Computed values

Task: estimate the r²SCAN result for BaBe<sub>4</sub>O<sub>5</sub> (C2, no. 5).
Answer: net magnetization 0.00 μB per atom

Task: estimate the r²SCAN result for Hf3FeCo2N (P4mm) (remark: the magnetic order is undecided).
Answer: net magnetization 0.00 μB per atom

Q: What does GGA-PBEsol give for LaTh<sub>3</sub>Cr<sub>8</sub>Si<sub>8</sub> (P4/mmm, no. 123)?
A: The net magnetization is 0.00 μB per atom.

Q: What does r2SCAN+rVV10 give for GaSiSb (P-42m, no. 111)?
A: The net magnetization is 0.00 μB per atom.

Q: What does r²SCAN give for Ba<sub>4</sub>Be<sub>4</sub>Si<sub>19</sub> (P4<sub>2</sub>mc, no. 105)?
A: The net magnetization is 0.00 μB per atom.

Q: What does r²SCAN give for YMg<sub>3</sub>N<sub>3</sub> (P6<sub>3</sub>/mmc, no. 194)?
A: The net magnetization is 0.00 μB per atom.

Task: estimate the r²SCAN result for Sr<sub>3</sub>V<sub>2</sub>MoGe<sub>3</sub> (Pmmm, no. 47).
Answer: net magnetization 0.03 μB per atom

Q: What does r²SCAN give for Y<sub>3</sub>SiN<sub>4</sub>F (P6<sub>3</sub>mc, no. 186)?
A: The net magnetization is 0.00 μB per atom.

Q: What does HSE give for Pb2Tc3O8 (P2/m)?
A: The net magnetization is 0.00 μB per atom.

Q: What does r²SCAN give for U<sub>2</sub>IrZn<sub>3</sub> (R-3m, no. 166)?
A: The net magnetization is 0.00 μB per atom.

Task: estimate the r²SCAN result for Ti<sub>2</sub>AuGa (Cmcm, no. 63) (remark: the magnetic order is undecided).
Answer: net magnetization 0.00 μB per atom

Task: estimate the r²SCAN result for Ga<sub>2</sub>HfTaN<sub>5</sub> (Pm, no. 6).
Answer: net magnetization 0.00 μB per atom

Q: What does r²SCAN give for Fe<sub>5</sub>Ir<sub>2</sub>Ga (P4/mmm, no. 123)?
A: The net magnetization is 1.99 μB per atom.

Task: estimate the r²SCAN result for In<sub>3</sub>O<sub>4</sub> (P-3, no. 147).
Answer: net magnetization 0.00 μB per atom

Q: What does HSE give for NiB<sub>2</sub>O<sub>4</sub> (C2/c, no. 15)?
A: The net magnetization is 0.00 μB per atom.

Q: What does r2SCAN+U give for CrRe<sub>2</sub>O<sub>2</sub>F<sub>7</sub> (C2/c, no. 15) (remark: the magnetic order is undecided)?
A: The net magnetization is 0.00 μB per atom.

Task: estimate the r²SCAN result for CaMnHf2Se6 (C2).
Answer: net magnetization 0.00 μB per atom

Task: estimate the r²SCAN result for Ba<sub>2</sub>GaO<sub>3</sub> (P2<sub>1</sub>/c, no. 14).
Answer: net magnetization 0.00 μB per atom

Q: What does r²SCAN give for BaCu<sub>3</sub>O<sub>4</sub> (P4/mmm, no. 123) (remark: the magnetic order is undecided)?
A: The net magnetization is 0.00 μB per atom.

Task: estimate the r2SCAN+rVV10 result for FeSc<sub>2</sub>TaS<sub>6</sub> (Imma, no. 74).
Answer: net magnetization 0.00 μB per atom

Task: estimate the r²SCAN result for Bi<sub>2</sub>O<sub>3</sub> (P-3m1, no. 164).
Answer: net magnetization 0.00 μB per atom

Task: estimate the r2SCAN+rVV10 result for Ag<sub>4</sub>ZnS<sub>3</sub> (R-3m, no. 166).
Answer: net magnetization 0.00 μB per atom

Task: estimate the r²SCAN result for CaCrN<sub>2</sub> (Fdd2, no. 43).
Answer: net magnetization 0.50 μB per atom

Task: estimate the r2SCAN+U result for ZnCrO<sub>3</sub> (P-1, no. 2).
Answer: net magnetization 0.40 μB per atom